Computed values

Compound, Space group, System, Theory, Result
tetragonal In5GaAs6, P-4m2, -, DFT (PBEsol), minimum optical phonon frequency ω_min at the Γ point (imaginary modes negative) 40.28 cm^-1
zinc blende ZnO, -, (110)-plane biaxial strain: -3%, PET-OMat-S (machine-learned potential), minimum optical phonon frequency ω_min at the Γ point (imaginary modes negative) 375.9 cm^-1
dhcp Al, -, at a pressure of 6 GPa, r2SCAN meta-GGA, minimum optical phonon frequency ω_min at the Γ point (imaginary modes negative) 113.0 cm^-1
tetragonal Sr2MgWO6, -, (001)-plane biaxial strain: -2%, DFT (PBE), minimum optical phonon frequency ω_min at the Γ point (imaginary modes negative) 73.28 cm^-1; mean electronic dielectric constant ε_∞ 4.359; long-wavelength refractive index n_∞ averaged over polarisation directions 2.088; birefringence (n_e − n_o) 0.021
CuAu-ordered In0.5Ga0.5Sb, -, sheared by +5.4% between the [100] and [001] axes, MACE-MPA-0 (machine-learned potential), minimum optical phonon frequency ω_min at the Γ point (imaginary modes negative) 48.44 cm^-1
GeBi2In2S7, P-3m1, -, DFT-LDA, minimum optical phonon frequency ω_min at the Γ point (imaginary modes negative) -110.1 cm^-1
rhombohedral ordered PbS0.5Se0.5, R-3m, -0.5% [1-100] uniaxial strain, DFT (PBE), minimum optical phonon frequency ω_min at the Γ point (imaginary modes negative) 34.05 cm^-1
hexagonal Ru2Co3Zn5, P-6m2, -, SevenNet-0 (machine-learned potential), minimum optical phonon frequency ω_min at the Γ point (imaginary modes negative) 14.98 cm^-1
AuSbS2, P4mm, -, PBE+D3(BJ), minimum optical phonon frequency ω_min at the Γ point (imaginary modes negative) 58.41 cm^-1
monoclinic FeNi2ZnAl2, Pm, -, PET-OMat-S (machine-learned potential), minimum optical phonon frequency ω_min at the Γ point (imaginary modes negative) 100.2 cm^-1
tetragonal LiCuH2, P4/mmm, -, optB88-vdW, minimum optical phonon frequency ω_min at the Γ point (imaginary modes negative) -408.2 cm^-1
orthorhombic BaBiO2Cl, Cmcm, (001)-plane biaxial strain: -2%, PET-OMat-S (machine-learned potential), minimum optical phonon frequency ω_min at the Γ point (imaginary modes negative) 72.88 cm^-1
orthorhombic FeCoNi2, Pmm2, -, MEAM (force field), minimum optical phonon frequency ω_min at the Γ point (imaginary modes negative) 103.0 cm^-1
trigonal Ti3Mo3C4Si2, P-3m1, -, SevenNet-l3i5 (machine-learned potential), minimum optical phonon frequency ω_min at the Γ point (imaginary modes negative) 52.95 cm^-1
Au2PdAg, F-43m, -, optB88-vdW, minimum optical phonon frequency ω_min at the Γ point (imaginary modes negative) 111.2 cm^-1
cubic perovskite LaAlO3, -, -, PET-MAD-S 1.6 (machine-learned potential), minimum optical phonon frequency ω_min at the Γ point (imaginary modes negative) 154.4 cm^-1
monoclinic ordered Cd0.5Mg0.5WO4, P2, -, SevenNet-l3i5 (machine-learned potential), minimum optical phonon frequency ω_min at the Γ point (imaginary modes negative) 85.76 cm^-1
CuAlTe2, P3m1, +1% biaxial strain in the (0001) plane, PET-MAD-S 1.6+D3(BJ) (machine-learned potential), minimum optical phonon frequency ω_min at the Γ point (imaginary modes negative) 43.01 cm^-1
trigonal CdSiCS, P3m1, -, DFT (PBEsol), minimum optical phonon frequency ω_min at the Γ point (imaginary modes negative) 78.00 cm^-1
chalcopyrite BeSnAs2, -, -0.5% [110] uniaxial strain, PET-OMAD-S+D3(BJ) (machine-learned potential), minimum optical phonon frequency ω_min at the Γ point (imaginary modes negative) 69.29 cm^-1
Sr2SnPbO6, P4/mmm, -, DFT (PBE), minimum optical phonon frequency ω_min at the Γ point (imaginary modes negative) -113.8 cm^-1
trigonal Be2BiI, P3m1, -, DFT-LDA, minimum optical phonon frequency ω_min at the Γ point (imaginary modes negative) 37.27 cm^-1
rhombohedral Al7P2As5, R3m, -, PET-OMat-S (machine-learned potential), minimum optical phonon frequency ω_min at the Γ point (imaginary modes negative) 42.20 cm^-1
monoclinic NbW2Mo3, C2/m, -, PET-MAD-S 1.6 (machine-learned potential), minimum optical phonon frequency ω_min at the Γ point (imaginary modes negative) 137.3 cm^-1